{"formula": "Se-substituted Ge (Fd-3m, dopant site fraction 3.12%, dopant density 1.4×10²¹ cm⁻³)", "case": "periodic dopants in charge state q = 0, undoped lattice parameters from r2SCAN, w/o SOC, CB edge taken as E_c(L)", "xc": "TASK on r2SCAN geometries", "remark": "not checked against measurements; its carriers are neither clearly free nor bound", "calculated mean energy of the impurity band in the gap (above the valence band edge) [eV]": 0.92, "calculated bottom of the impurity band in the gap (above the valence band edge) [eV]": 0.16, "calculated top of the impurity band in the gap (above the valence band edge) [eV]": 1.18, "filling of the impurity band in the gap [%]": 94, "share on Se of the impurity band in the gap [%]": 12, "share on Se's neighbors of the impurity band in the gap [%]": 42}
{"formula": "AlN:Tl (P63mc, [Tl] = 1.3×10²¹ cm⁻³, 2.78% of Al sites)", "case": "neutral dopants in a periodic supercell, undoped r2SCAN lattice parameters, without SOC", "xc": "TASK on r2SCAN geometries", "remark": "not checked against measurements", "calculated mean energy of the impurity band in the gap (above the valence band edge) [eV]": 4.80, "calculated bottom of the impurity band in the gap (above the valence band edge) [eV]": 4.55, "calculated top of the impurity band in the gap (above the valence band edge) [eV]": 4.91, "filling of the impurity band in the gap [%]": 0.0, "share on Tl of the impurity band in the gap [%]": 41, "share on Tl's neighbors of the impurity band in the gap [%]": 46}